Computed values

r2SCAN predicts that an O atom (neighbours Zn at 1.90 Å (which has 4 O), Zn at 2.01 Å (4 O), In at 2.09 Å (5 O), In at 2.12 Å (6 O); 3.67 Å from the defect) at an O vacancy holding one H (charge +1; as H on metal; the missing O was bonded to 2 Ga and 2 Zn; nearest metals Zn at 1.7 Å, Ga at 1.7 Å, Ga at 2.3 Å, Zn at 2.6 Å and Zn at 3.6 Å) in a-InGaZnO4 (remark: not checked against measurements; a learned potential made the glass; without the cell's charged background, about 0.2 eV higher per unit of positive charge; with the core hole its sign may differ) has an initial-state O 1s binding-energy shift (relative to its element's mean in the defect-free film) of -0.25 eV and an initial-state O 1s binding-energy shift (relative to the same atom without the defect) of -0.31 eV.
HSE06 predicts that V_O near the a-Al2O3/a-InGa3Zn2O8 interface (0.3 Å into the amorphous InGa3Zn2O8 from interface 1, at a site bonded to 1 Al + 1 Ga + 1 Zn) (remark: one site in one model) has a net spin moment (charge state +2) of 0.00 μB and a shortest distance across the vacancy, Ga-Al (charge state +2) of 3.52 Å.
r2SCAN+rVV10 gives atomic Cl adsorbed on TiN(111), with a full layer of O in the places of the next N (coverage 1.08 per nm²) (remark: an idealized termination; a bond of the surface opens) a net Bader charge on the adsorbate of -0.54 e, a work function change on adsorption of -0.05 eV and a magnitude of the adsorbate's Hirshfeld spin moment of 0.00 μB.
DD-PBE0 predicts that oxygen interstitial (O_i) in amorphous Ga2O3 (at a site where it rests at charge 0 as a peroxide ion, with O bonded to Ga at 1.89 Å, Ga at 2.02 Å, and O bonded to Ga at 1.88 Å, Ga at 2.05 Å) (remark: a learned potential made the glass; not checked against measurements, and a related check on crystals missed; a single hole may be bound too weakly; one site in one model) has a transition level below conduction band (0/-1) of 1.70 eV, a transition level below conduction band (-1/-2) of 2.85 eV, a transition level above valence band (0/-1) of 3.03 eV and a transition level above valence band (-1/-2) of 1.88 eV.